Computed values

## rhombohedral Pb2Ge3 (R3m)
PET-OMat-S (machine-learned potential) results
elastic stiffness c44: 14.49 GPa
ν_H: 0.302
longitudinal sound velocity v_l (polycrystalline): 3.081 km s⁻¹
transverse acoustic velocity v_T in polycrystalline form: 1.640 km s⁻¹
elastic Debye temperature θ_D: 172.8 K

## Hf2Se (P63/mmc)
PET-MAD-S 1.6 (machine-learned potential) results
elastic stiffness c44: 89.17 GPa
ν_H: 0.245
longitudinal sound velocity v_l (polycrystalline): 4.019 km s⁻¹
transverse acoustic velocity v_T in polycrystalline form: 2.335 km s⁻¹
elastic Debye temperature θ_D: 280.2 K

## tetragonal Zn5SeTe4 (I-4m2)
Stillinger-Weber (force field) results
elastic stiffness c44: 27.58 GPa
ν_H: 0.324
longitudinal sound velocity v_l (polycrystalline): 4.034 km s⁻¹
transverse acoustic velocity v_T in polycrystalline form: 2.059 km s⁻¹
elastic Debye temperature θ_D: 228.4 K

## tetragonal WZnGa2 (I-4m2)
PBEsol results
remark: doubtful: differences from other cells or methods may come from unequal k-meshes, smearings or other settings
elastic stiffness c44: 96.33 GPa

## rhombohedral Mn2V3GaS8 (R-3m)
MACE-MPA-0 (machine-learned potential) results
remark: not the ground state
elastic stiffness c44: 23.82 GPa
ν_H: 0.326
longitudinal sound velocity v_l (polycrystalline): 5.387 km s⁻¹
transverse acoustic velocity v_T in polycrystalline form: 2.735 km s⁻¹
elastic Debye temperature θ_D: 343.7 K

## tetragonal Nb2VMo (P4/mmm)
HSE06 results
elastic stiffness c44: -27.93 GPa

## Ti2GaAl3 (R-3m)
HSE03 results
elastic stiffness c44: 101.4 GPa
ν_H: 0.172
longitudinal sound velocity v_l (polycrystalline): 7.660 km s⁻¹
transverse acoustic velocity v_T in polycrystalline form: 4.820 km s⁻¹
elastic Debye temperature θ_D: 631.7 K

## rhombohedral Cu2Cr3TaS8 (R-3m)
SevenNet-0 (machine-learned potential) results
remark: not the ground state
elastic stiffness c44: 30.19 GPa
ν_H: 0.338
longitudinal sound velocity v_l (polycrystalline): 5.288 km s⁻¹
transverse acoustic velocity v_T in polycrystalline form: 2.615 km s⁻¹
elastic Debye temperature θ_D: 335.4 K

## tetragonal PbHg2ZnTe4 (I-4)
SG4 results
elastic stiffness c44: -5.01 GPa

## tetragonal TaCo5Zn4 (P4/mmm)
MACE-MPA-0 (machine-learned potential) results
remark: doubtful: the cell is unstable against strain in DFT
elastic stiffness c44: 95.49 GPa
ν_H: 0.338

## tetragonal ScMnPt2 (P4/mmm)
SevenNet-0 (machine-learned potential) results
elastic stiffness c44: 44.72 GPa
ν_H: 0.423
longitudinal sound velocity v_l (polycrystalline): 3.898 km s⁻¹
transverse acoustic velocity v_T in polycrystalline form: 1.424 km s⁻¹
elastic Debye temperature θ_D: 189.7 K

## rhombohedral VSi4C5 (R3m)
MACE-MPA-0 (machine-learned potential) results
elastic stiffness c44: 85.24 GPa
ν_H: 0.265
longitudinal sound velocity v_l (polycrystalline): 9.896 km s⁻¹
transverse acoustic velocity v_T in polycrystalline form: 5.594 km s⁻¹
elastic Debye temperature θ_D: 838.1 K

## BaMnAs (P4/nmm), at 4.5 GPa
HSEsol results
remark: doubtful: it relaxed to a cell whose proportions differ from the given one's by over 8%
elastic stiffness c44: -4.77 GPa
maximum local spin moment: 4.271 Bohr magnetons

## hexagonal Ti6Ge2Pt (P-62m)
PET-MAD-S 1.6 (machine-learned potential) results
elastic stiffness c44: 83.08 GPa
ν_H: 0.293
longitudinal sound velocity v_l (polycrystalline): 5.526 km s⁻¹
transverse acoustic velocity v_T in polycrystalline form: 2.991 km s⁻¹
elastic Debye temperature θ_D: 390.3 K

## IrRhNi2Al4 (R-3m)
PET-OMat-S (machine-learned potential) results
elastic stiffness c44: 37.65 GPa
ν_H: 0.404
longitudinal sound velocity v_l (polycrystalline): 5.233 km s⁻¹
transverse acoustic velocity v_T in polycrystalline form: 2.102 km s⁻¹
elastic Debye temperature θ_D: 301.5 K

## rhombohedral Mg2ScN (R-3m), on the lattice of Mg2InN
r2SCAN results
elastic stiffness c44: 20.51 GPa
ν_H: 0.326
longitudinal sound velocity v_l (polycrystalline): 6.525 km s⁻¹
transverse acoustic velocity v_T in polycrystalline form: 3.313 km s⁻¹
elastic Debye temperature θ_D: 430.4 K

## tetragonal Y4Ag3Hg (P4/mmm)
PET-MAD-S 1.6 (machine-learned potential) results
elastic stiffness c44: 33.95 GPa
ν_H: 0.311
longitudinal sound velocity v_l (polycrystalline): 3.699 km s⁻¹
transverse acoustic velocity v_T in polycrystalline form: 1.935 km s⁻¹
elastic Debye temperature θ_D: 222.3 K

## Ba2CdSe2F2 (P-4m2)
SevenNet-0+D3(BJ) (machine-learned potential) results
elastic stiffness c44: 25.43 GPa
ν_H: 0.307
longitudinal sound velocity v_l (polycrystalline): 3.590 km s⁻¹
transverse acoustic velocity v_T in polycrystalline form: 1.894 km s⁻¹
elastic Debye temperature θ_D: 215.4 K

## trigonal Y2Pt3PdSn2 (P3m1), on the lattice of Y2Pt3PdGa2
PET-OMAD-S (machine-learned potential) results
elastic stiffness c44: 71.52 GPa
ν_H: 0.351
longitudinal sound velocity v_l (polycrystalline): 4.667 km s⁻¹
transverse acoustic velocity v_T in polycrystalline form: 2.237 km s⁻¹
elastic Debye temperature θ_D: 284.5 K

## full-Heusler HfNi2Sn
r2SCAN results
elastic stiffness c44: 83.03 GPa
ν_H: 0.349
longitudinal sound velocity v_l (polycrystalline): 4.637 km s⁻¹
transverse acoustic velocity v_T in polycrystalline form: 2.235 km s⁻¹
elastic Debye temperature θ_D: 302.6 K
observed: Debye temperature = 280 K (Heusler)

## tetragonal USbS (I4/mmm)
MACE-MPA-0 (machine-learned potential) results
elastic stiffness c44: 40.04 GPa
ν_H: 0.222
longitudinal sound velocity v_l (polycrystalline): 3.720 km s⁻¹
transverse acoustic velocity v_T in polycrystalline form: 2.224 km s⁻¹
elastic Debye temperature θ_D: 256.5 K

## tetragonal Sr2ScTaO6 (P4/mmm)
SevenNet-0 (machine-learned potential) results
elastic stiffness c44: 62.82 GPa
ν_H: 0.267
longitudinal sound velocity v_l (polycrystalline): 6.550 km s⁻¹
transverse acoustic velocity v_T in polycrystalline form: 3.692 km s⁻¹
elastic Debye temperature θ_D: 511.5 K

## Ta5Zn3 (I4/mcm)
PET-MAD-S 1.6 (machine-learned potential) results
elastic stiffness c44: 57.33 GPa
ν_H: 0.312
longitudinal sound velocity v_l (polycrystalline): 4.323 km s⁻¹
transverse acoustic velocity v_T in polycrystalline form: 2.261 km s⁻¹
elastic Debye temperature θ_D: 297.1 K

## ZnAl2HfN4 (I-42m)
PET-MAD-S 1.6 (machine-learned potential) results
elastic stiffness c44: 115.2 GPa
ν_H: 0.295
longitudinal sound velocity v_l (polycrystalline): 6.844 km s⁻¹
transverse acoustic velocity v_T in polycrystalline form: 3.690 km s⁻¹
elastic Debye temperature θ_D: 538.4 K

## hexagonal Ni7Ag2 (P-62m), on the lattice of Ni7Cu2
r2SCAN results
remark: doubtful
elastic stiffness c44: 26.15 GPa
ν_H: 0.430
longitudinal sound velocity v_l (polycrystalline): 5.784 km s⁻¹
transverse acoustic velocity v_T in polycrystalline form: 2.031 km s⁻¹
elastic Debye temperature θ_D: 310.6 K

## tetragonal Co3Pd5 (P4/mmm)
PET-OMat-S (machine-learned potential) results
elastic stiffness c44: 95.80 GPa
ν_H: 0.297
longitudinal sound velocity v_l (polycrystalline): 4.856 km s⁻¹
transverse acoustic velocity v_T in polycrystalline form: 2.607 km s⁻¹
elastic Debye temperature θ_D: 361.2 K

## tetragonal PtNiSi (P4/nmm)
PET-OMat-S (machine-learned potential) results
elastic stiffness c44: 56.35 GPa
ν_H: 0.364
longitudinal sound velocity v_l (polycrystalline): 4.916 km s⁻¹
transverse acoustic velocity v_T in polycrystalline form: 2.271 km s⁻¹
elastic Debye temperature θ_D: 324.8 K

## trigonal Cd2Hg2Se3Te (P3m1)
Stillinger-Weber (force field) results
elastic stiffness c44: 19.52 GPa
ν_H: 0.310
longitudinal sound velocity v_l (polycrystalline): 3.319 km s⁻¹
transverse acoustic velocity v_T in polycrystalline form: 1.741 km s⁻¹
elastic Debye temperature θ_D: 187.9 K

## rhombohedral Sc2NiAlO6 (R3)
SevenNet-l3i5 (machine-learned potential) results
elastic stiffness c44: 50.49 GPa
ν_H: 0.339
longitudinal sound velocity v_l (polycrystalline): 7.054 km s⁻¹
transverse acoustic velocity v_T in polycrystalline form: 3.478 km s⁻¹
elastic Debye temperature θ_D: 530.7 K

## rhombohedral CoAg3Al3 (R3m)
PET-OMat-S (machine-learned potential) results
elastic stiffness c44: 28.45 GPa
ν_H: 0.348
longitudinal sound velocity v_l (polycrystalline): 4.491 km s⁻¹
transverse acoustic velocity v_T in polycrystalline form: 2.166 km s⁻¹
elastic Debye temperature θ_D: 288.1 K

## tetragonal Rb2MnH4 (I4/mmm)
PBEsol results
remark: not the ground state
elastic stiffness c44: 6.05 GPa
maximum local spin moment: 3.289 Bohr magnetons

## tetragonal TiAu2Zn (P4/mmm)
SevenNet-l3i5 (machine-learned potential) results
elastic stiffness c44: 4.51 GPa
ν_H: 0.468